At the r²SCAN+rVV10 level, the reaction MoO2Br2 → MoO2Br* + Br* on a-WO₃ surface (4.1 OH nm⁻²) representing the native oxide of tungsten (slab cell with a surface area of 1.46 nm²) (remark: not checked against measurements; a structure isn't fully relaxed; one patch of a glass that a learned potential made) shows a reaction energy to the adsorbed products, relative to the separated reactants of -0.57 eV.
According to r²SCAN ΔSCF, an In atom (with a share of the trapped electrons; neighbours O at 2.04, 2.06, 2.08 and 2.13 Å; nearest metal In at 3.02 Å; 2.73 Å from the defect) at an O vacancy (charge 0; the missing O was bonded to 3 In and 1 Zn; nearest metals In at 1.8 Å, Zn at 2.4 Å, In at 2.6 Å, In at 2.7 Å and In at 3.0 Å) in amorphous In-Zn mixed oxide with a molar In-to-Zn ratio of 5:1 (remark: not checked against measurements; a learned potential made the glass; it may ionize in a larger cell) has an In 3d core-level binding energy shift relative to the In average in the defect-free film of 0.37 eV.
According to LAK on r²SCAN geometries, an O atom (bonded to 2 Ga and 1 Zn; 2.83 Å from the defect) at an O vacancy holding one H (charge -1; as H on metal; the missing O was bonded to 2 Ga and 1 Zn; nearest metals Ga at 1.8 Å, Ga at 1.9 Å, Zn at 2.4 Å, Zn at 3.1 Å and Zn at 3.3 Å) in low-density amorphous InGaZnO₄ (5.24 g/cm³) (remark: such values missed their lab check; a learned potential made the glass; metals trap two of the electrons, and in HSE06 such forms are almost never as stable as charge +1) has an electric quadrupole coupling constant C_Q of the O-17 nucleus of 4.22 MHz.
According to transition-state theory on r²SCAN+rVV10, tetrakis(dimethylamido)hafnium adsorbed on a full inhibitor layer of butanoic acid (bound by nPrCOOH → C4H7O* + O* + ½ H2; 4.0 per nm²), less one molecule per cell, on bare W(110) surface (slab cell with a surface area of 1.48 nm²) (remark: not checked against measurements; with estimated vibrations) has an activation energy of non-dissociative desorption at 250 °C (Arrhenius) of 1.13 eV, a log10 of the frequency factor for molecular desorption in s⁻¹ at 250 °C of 19.1, a log10 k_des (k_des in s⁻¹) for desorption of the intact molecule at 150 °C of 5.7, a log10 k_des (k_des in s⁻¹) for desorption of the intact molecule at 250 °C of 8.2 and a log10 k_des (k_des in s⁻¹) for desorption of the intact molecule at 350 °C of 10.0.
According to RPBE on r²SCAN+rVV10 geometries, lone potassium adatom on suspended monolayer 1H-WS₂ with a tungsten monovacancy (remark: the same calculation in r2SCAN+rVV10 missed its lab check) has an E_ads at the most favorable site, referenced to the isolated atom, positive for binding of 2.66 eV, an energy at the penetration transition state, referenced to the free atom of 0.58 eV, a ΔE at the most stable site, relative to an adatom on the defect-free sheet of -1.91 eV and a transition-state energy of through-layer migration, adatom on the pristine layer as reference of 1.33 eV.
According to PBEsol, wz-GaN:Mg,Hf with 8.33% Mg and 8.33% Hf as percentages of all cation sites ((0001) film, εxx = εyy = +2%, single SQS cell (Ga₄₀Mg₄Hf₄N₄₈), single ferroelectric domain) (remark: the same calculation in r2SCAN+rVV10 missed its lab check) has a d33,f along the film normal of 5.83 pm/V.
At the r²SCAN+rVV10 level, cerium-doped HfO₂, antipolar orthorhombic phase (Pbca), dopant concentration 6.25% of cation sites (epitaxially strained to the (111) plane of the polar phase at +3% biaxial strain, in its own lowest-energy orientation, single Hf₃₀Ce₂O₆₄ SQS) (remark: not checked against measurements) shows a pseudocubic lattice parameter, shortest axis of 5.102 Å, an intermediate pseudocubic lattice constant of 5.129 Å and a longest edge of the pseudocubic cell of 5.301 Å.
According to scalar-relativistic CCSD(T), an isolated neutral Fe–Cs atom pair (lowest state found, referenced to the free atoms) (remark: not checked against measurements) has an energy relative to the separated atoms at R = 0.4 Å of 4164.4 eV, an energy relative to the separated atoms at R = 0.45 Å of 2974.7 eV, an energy relative to the separated atoms at R = 0.5 Å of 2124.0 eV, an energy relative to the separated atoms at R = 0.6 Å of 1147.1 eV, an energy relative to the separated atoms at R = 0.7 Å of 674.5 eV and an energy relative to the separated atoms at R = 0.8 Å of 416.6 eV.
According to r2SCAN, Ag self-diffusion along the Σ11 (113)[1-10] symmetric tilt grain boundary in fcc Ag (remark: this method missed its lab check) has an E_f(V_Ag) of 0.77 eV and a silver self-interstitial formation energy of 1.76 eV.
According to r2SCAN, cleavage through a sheet of interstitial H in the (111) plane of Ir in Fm-3m (3.91 H per nm² or 1 per 4 primitive cells of the plane, neutral cell, cut between atomic planes 2.22 Å apart) has a change in relaxed cleavage energy per hydrogen atom (energy of segregation from the crystal to the cleaved surface, negative means embrittlement) of -1.65 eV and a relative change in relaxed work of separation with respect to the pure crystal of -20.5 %.
According to r²SCAN ΔSCF on r²SCAN+rVV10 geometries, a surface N atom (bonded to H and Al, and to C of the adsorbate; accepting 2 H bonds from N, donating an H bond to N; level with the adsorbate-free surface's top heavy atom; one of 2 alike) beside reacted hexafluorobutadiene (split into C4HF5 (with H from the slab, on N) and F (with no bond to the surface)) on AlN(0001) with NH₂ (θ = 3/4) and NH₃ (θ = 1/4) coadsorbed on separate top-layer Al atoms (coverage 1.00 × 10¹⁴ cm⁻²) (remark: its lab check passed, but had no case like this; the slab has an unscreened polarization field; the slab's own field lowers the top's lines by roughly 0.55 eV against the substrate's; other products may be lower) has an EB(N 1s) (adsorbate-free surface E_vac = 0, calibrated to one experimental line) of 401.82 eV, a N 1s core-level shift with respect to the substrate line of 1.12 eV and an initial-state N 1s chemical shift referenced to the substrate signal of 0.30 eV.
According to r²SCAN-D4//ωB97X-D3(BJ), the EI fragmentation NbO(OH) + e⁻ → [OH]⁺ + NbO + 2e⁻ (gas phase) (remark: not checked against measurements) has a thermochemical threshold at 0 K of 17.63 eV.
According to ωB97M-V/SMD//B3LYP-D4 with 12 explicit outer waters and a learned potential's vibrations, the aqueous conversion of [Ta(O2)3(H2O)2]⁻ (dodecahedral, singlet, ligand bound by 6 O) to [Ta(HO2)(O2)2(OH)(H2O)]⁻ (dodecahedral, singlet, ligand bound by 5 O and 1 OH, protonated at coordinated O) (balanced by liquid water; ligand, in any protonation state: peroxide) (remark: not checked against measurements; unsure by about 10 kJ/mol) has a standard ΔG at 25 °C of 17.0 kJ/mol.
According to HSE06 on r²SCAN geometries, an O atom (neighbours In at 2.16 Å (which has 4 O), In at 2.25 Å (6 O), In at 2.37 Å (6 O), In at 2.44 Å (6 O); 2.66 Å from the defect) at an O vacancy (charge +1; the missing O was bonded to 2 In and 2 Zn; nearest metals In at 1.8 Å, Zn at 2.0 Å, In at 2.6 Å, Zn at 3.0 Å and Zn at 3.0 Å) in amorphous In-Zn mixed oxide with a molar In-to-Zn ratio of 1:2 (remark: a learned potential made the glass; this form is never the stable one in HSE06) has a s-projected atomic spin population (PAW sphere) of 0.005 electrons and an atomic p spin population (PAW sphere) of 0.094 electrons.
According to G0W0 from r²SCAN + r²SCAN relaxation energies, germanium substituting for hafnium in ordered Hf₀.₅Zr₀.₅O₂ in #65 (remark: the host's gap may be too narrow; not converged with the cell's size; not checked against measurements) has a (-2/0) thermodynamic transition level above the valence band edge of 4.09 eV.
According to rev-vdW-DF2//r²SCAN+rVV10, the reaction Mg-O-H* + Hf(NMe2)4 → Mg-O-Hf(NMe2)3* + HNMe2 (next cycle's ligand exchange; following O-H* + MgCp2 → O-Mg(C5H5)* + CpH and then O-Mg(C5H5)* + H2O → O-Mg(OH)* + CpH; the grafted Mg is bonded to two O and one OH of the surface) on hydroxylated α-cristobalite SiO₂(101) with 4.9 single silanols per nm² (lateral cell area of 1.63 nm²) (remark: r2SCAN+rVV10 missed its lab check on barriers; a barrierless path may exist; a lower path may exist; the reference surface relaxed to a lower form) has a relative energy of the transition state (zero = separated reactants) of -0.98 eV, a reverse barrier from the adsorbed products of 1.11 eV and an overall activation energy, largest rise from any state to a later one, with desorption included of 1.13 eV.